Crystal	Symmetry	Case	measured	Functional	Computed band gap Eg [eV]
C5Ge3Si6	R3m	at 3 GPa	-	rev-vdW-DF2	0.00
cyclohexasulfur (S)	-	at 1.5 GPa	S (Fddd) at ambient pressure: band gap = 2.65 eV (direct)	GW (G₀W₀@r²SCAN)	3.57
AlGaSb2	Cm	-	-	GGA-PBEsol	0.00
Y2MnZrS6	R3	+1.6% biaxial strain in the (10-10) plane	-	HSE06	2.59
Cs8SSeTe2	P2/m	on the lattice of Rb8SeSTe2	-	r²SCAN+rVV10	2.19
Au2MgZn	P4/mmm	-	-	LDA	0.00
O2STm2	P-3m1	-	-	PBEsol+SOC	0.00
LaMg2O6Ta	R-3	at 5 GPa	-	HSE06	5.96
BaRhSiSr	R3m	-	-	r²SCAN	0.00
AgAuLa2Mg4	Amm2	Amm2 order with 67% unlike pairs	-	GGA-PBEsol	0.00
AsMg2N3	Cmc21	+2.25% shear strain between [100] and [001]	-	HSE06	4.14
NbNi2	Immm	+3.6% shear strain between [001] and [100]	-	GGA-PBEsol	0.00